Calculated properties

Compound, Space group, Case, Method, Remark, Result
ZrF4 (bulk), C2/c, etch reaction ZrF4(s) + H2(g) → ZrHF3(g) + HF(g), r2SCAN+rVV10, -, overall reaction energy per atom removed 4.84 eV
inverse spinel Zn2SnO4, "P4_122, No. 91", "substitutional Hf on the Sn site, atoms exchanged with reservoirs of the pure elements", rev-vdW-DF2 with HSE06 band edges, not checked against measurements, formation energy with Fermi level in mid gap -4.92 eV; most stable charge with Fermi level in mid gap 0.00 e
3C-SiC, "F-43m, No. 216", "substitutional Ga on the C site, q = -1, no scattering by free electrons or holes", r2SCAN + T-matrix and Boltzmann transport, "this method missed its lab check on dopants that give free carriers; the defect's scattering is probably a little low; may not be converged in the phonon mesh; rough, as it's largely extrapolated to long waves", lattice thermal conductivity at 300 K (1e21 defects/cm³) 85.2 W/(m K)
amorphous InGaZnO_x (In/Ga/Zn molar ratio 2/1/3), -, "O atom (bonded to 1 In and 3 Zn; 2.92 Å from the defect) at an O vacancy holding two H (charge +2; as one H on metal and a hydroxyl; the missing O was bonded to 1 In and 2 Zn; nearest metals Zn at 1.9 Å, In at 2.2 Å, Zn at 2.4 Å, In at 3.1 Å and Zn at 3.6 Å)", r2SCAN, "not checked against measurements; a learned potential made the glass; without the cell's charged background, about 0.2 eV higher per unit of positive charge; with the core hole its sign may differ", initial-state O 1s binding-energy shift (relative to its element's mean in the defect-free film) 0.26 eV; initial-state O 1s binding-energy shift (relative to the same atom without the defect) 0.36 eV
reaction Ni(CH2CHCH2)(Cp)* → Ni(cyclo[CCHCHCHCH])(CH2CHCH2)* + H* on Ni-terminated δ-Ni2Si(100) (axes b < a < c), -, -, rev-vdW-DF2, "close to its periodic image, so may depend on the cell's size; the barrier may be too low, as DFT didn't follow the whole path", C-H distance in the transition state (breaking bond) 1.90 Å; magnitude of the transition state's imaginary frequency (rigid slab) 445 cm-1; net Bader charge on the adsorbate in the transition state -0.73 e; zero-point correction to the forward barrier -0.16 eV
gaseous MoO2Cl(NMe2), -, name: chloro(dimethylamido)dioxomolybdenum, binary-encounter-Bethe (BEB) theory on Hartree-Fock orbitals with an ωB97M-V threshold, not checked against measurements; Hartree-Fock's electronic state may differ from DFT's, peak total electron-impact ionization cross section 16.0 Å²; electron energy at the peak of the ionization cross section 85 eV
decomposition of surface-bound CHCHC(O)CHCC to surface-bound CCHC(O)CHCC and hydrogen adatom on Rh(211), -, -, RPBE//rev-vdW-DF2, -, activation barrier from the adsorbed reactant 0.71 eV
the gas-phase dissociative ionization e⁻ + SiFCl2Br → SiFCl2⁺ + Br + 2 e⁻, -, -, PBE0-D3(BJ)//ωB97X-D3(BJ), not checked against measurements, thermochemical threshold energy at 0 K 12.21 eV
Si–N bond scission by aqueous HF/CH3COOH in the SiN_x model cluster SiF3-NHSiH3, -, "associative mechanism, 3 additional explicit waters, preformed etchant complex at 1 mol/L", PBE0-D3(BJ)/SMD//B3LYP-D4, this method missed its lab check, "Gibbs energy of the reactant complex relative to the separated reactants (25 °C) 21.5 kJ/mol; Gibbs energy of the first transition state relative to the separated reactants (Si-F forms and H transfer, 25 °C) 34.3 kJ/mol; Gibbs energy of the first intermediate relative to the separated reactants (adduct, 25 °C) 3.4 kJ/mol; Gibbs energy of the second transition state relative to the separated reactants (2 H transfers, 25 °C) 6.8 kJ/mol; Gibbs energy of the second intermediate relative to the separated reactants (adduct, 25 °C) -19.1 kJ/mol; Gibbs energy of the third transition state relative to the separated reactants (Si-O forms, 25 °C) -8.2 kJ/mol"
clean Cu(111), -, "reaction RuO4 → RuO4* (between the inhibitors) at a full inhibitor layer of benzenethiol (bound by PhSH → C6H5S* + ½ H2; 5.4 per nm²), less one molecule per cell,, in-plane cell area 1.48 nm², pressure of the gas 10 Pa", transition-state theory on optB88-vdW//r2SCAN+rVV10, "not checked against measurements; from a constrained structure, not a true saddle; the adsorbed precursor is ionized, so this holds only at about one per cell; the inhibitors move aside, over an unknown barrier; the top may be a constrained point on the way into the layer; with estimated vibrations", "log10 of the net rate per site in s⁻¹, ignoring competing reactions (150 °C) -1.3; log10 of the net rate per site in s⁻¹, ignoring competing reactions (250 °C) -0.9; log10 of the net rate per site in s⁻¹, ignoring competing reactions (350 °C) -0.7"
gas-phase dissociation TiCpMe2 → TiCpMe + CH3, -, -, PBE0-D3(BJ)//ωB97X-D3(BJ), not checked against measurements, bond dissociation energy at 0 K 2.43 eV
the aqueous equilibrium [Si(C4H5O6)(OH)3] ⇌ [Si(C4H4O6)(OH)3]⁻ + H⁺, -, "ligand, in any protonation state: L-tartrate", r2SCAN-D4/SMD//B3LYP-D4 with no outer waters and a literature proton hydration energy, the same calculation in ωB97M-V/SMD missed its lab check; the method's mean absolute error on like measurements is 4.0 log units, pKa at 25 °C 0.9
hydroxylated m-ZrO2(-111) with 4.5 bridging OH/nm², -, "band of the symmetric C-H stretch of CH3 bonded to Si (3 modes per cell) at the reacting site after the step O-H* + SiMe3(NMe2) → O-SiMe3* + HNMe2, in-plane cell area of 1.3 nm²", PBEsol, not checked against measurements; the product may have lower forms, "infrared intensity (per cell, field normal to the surface) 2.3 km/mol"
isolated CH4 molecule on unsupported graphene with a V_6 pore (one hexagon removed) lined by 6 O atoms in place of C, -, at the maximum of the minimum-energy path through the sheet, r2SCAN+rVV10, -, harmonic wavenumber of the guest with the sheet held still (13th highest mode) 154 cm-1; imaginary wavenumber along the path with the sheet held still 141 cm-1
Cu2O(100) with 5.6×10¹⁴ cm⁻² bridging OH (copper native oxide model), -, "reaction Ru(EtCp)2 → C14H17Ru* + H* (by C-H scission, and then H2O leaves to the gas; Ru(EtCp)2 = bis(ethylcyclopentadienyl)ruthenium) at a full inhibitor layer of (dimethylamino)trimethylsilane (bound by SiMe3(NMe2) + H* → SiC3H9* + C2H7N; 2.8 per nm²), less one molecule per cell,, in-plane cell area 1.43 nm², pressure of the gas 10 Pa", transition-state theory on r2SCAN+rVV10, "not checked against measurements; from a constrained structure, not a true saddle; the highest top is that of the by-product's leaving; the true top may be higher; with estimated vibrations", "log10 of the net rate per site in s⁻¹, ignoring competing reactions (150 °C) -11.2; log10 of the net rate per site in s⁻¹, ignoring competing reactions (250 °C) -9.3; log10 of the net rate per site in s⁻¹, ignoring competing reactions (350 °C) -8.0"
gas-phase DI process SnH2(AsH3) + e⁻ → AsH3 + [SnH2]⁺ (loosely bound adduct of its fragments) + 2 e⁻, -, -, ωB97M-V//ωB97X-D3(BJ), not checked against measurements, thermochemical threshold energy at 0 K 8.17 eV
molybdenum growth via MoO2I2(gas) + 3/2 HCHO(gas) → Mo(solid) + 3/2 CO2(gas) + 1/2 H2O(gas) + 2 HI(gas), -, -, rev-vdW-DF2, "this method missed its lab check, putting depositions too far uphill", electronic reaction energy 0.04 eV; reaction free energy with each gas at 1 bar (200 °C) -0.83 eV; reaction free energy with each gas at 1 bar (300 °C) -0.99 eV; reaction free energy with each gas at 1 bar (400 °C) -1.15 eV
MoSi2, "I4/mmm, No. 139", Li diffusing interstitially, optB86b-vdW on r2SCAN geometries, not checked against measurements; may not be converged with the cell's size, solution energy at the highest saddle (against bulk Li) 5.08 eV
tetragonal rutile SnO2, -, "substitutional In on the Sn site paired with a vacancy on the O sublattice, most favourable atomic arrangement for each defect charge", r2SCAN, not checked against measurements, "lowest principal value of the elastic dipole (positive if it expands the crystal) (charge +1, Fermi level at the valence band top) -1.8 eV; middle principal value of the elastic dipole (positive if it expands the crystal) (charge +1, Fermi level at the valence band top) 7.6 eV; highest principal value of the elastic dipole (positive if it expands the crystal) (charge +1, Fermi level at the valence band top) 10.7 eV"
the reaction 2 RuAl(s) + Al(C2H5)3(g) → Ru2Al3(s) + 9/4 C(s) + 15/4 CH4(g), -, -, optB88-vdW//rev-vdW-DF2, "this method missed its lab check, putting depositions too far uphill", electronic reaction energy -2.88 eV; reaction free energy with each gas at 1 bar (200 °C) -4.33 eV; reaction free energy with each gas at 1 bar (300 °C) -4.60 eV; reaction free energy with each gas at 1 bar (400 °C) -4.86 eV
third transition state in the aqueous cleavage of the Si-Ge bond of SiH(GeH3)(SiH3)-GeH3 (a cluster model of SiGe) by F⁻, -, "3 further explicit waters, etchant at 1 mol/L, associative path; at this point: Si-O forms and H transfer", B3LYP-D4/C-PCM, -, Si-Ge distance (bond to the leaving group) 4.322 Å; magnitude of the imaginary frequency 1295 cm-1; Si-O distance (forming bond) 2.048 Å; angle between the forming bond and the bond to the leaving group 41 degrees
"hexafluorobutadiene adsorbed on Si(110), with one H on each top Si atom", -, "adsorbed as the whole molecule, 0.80 per square nanometre", rev-vdW-DF2//r2SCAN+rVV10, not checked against measurements, adsorption energy (negative if bound) -0.29 eV
the gas-phase ion-pair formation e⁻ + HfF(NH2) → HfF⁺ + NH2⁻ + e⁻, -, -, CCSD(T)//ωB97X-D3(BJ), not checked against measurements; the spin-orbit correction may lower a closed shell slightly too much, thermochemical threshold energy at 0 K 10.93 eV
amorphous Ga-Zn-O with Ga:Zn = 1:5, -, "Zn atom (neighbours O at 1.94, 1.95 and 2.01 Å; nearest metal Zn at 2.97 Å; 1.95 Å from the defect) at an O vacancy (charge +1; the missing O was bonded to 1 Ga and 2 Zn; nearest metals Ga at 1.8 Å, Zn at 2.0 Å, Zn at 2.7 Å, Zn at 2.8 Å and Zn at 2.8 Å)", r2SCAN, not checked against measurements; a learned potential made the glass; the isotropic part lacks core polarization; this form is never the stable one in HSE06, isotropic ⁶⁷Zn hyperfine coupling 60.5 MHz; principal ⁶⁷Zn hyperfine value (smallest in size) 53.2 MHz; principal ⁶⁷Zn hyperfine value (middle in size) 56.5 MHz; principal ⁶⁷Zn hyperfine value (largest in size) 71.8 MHz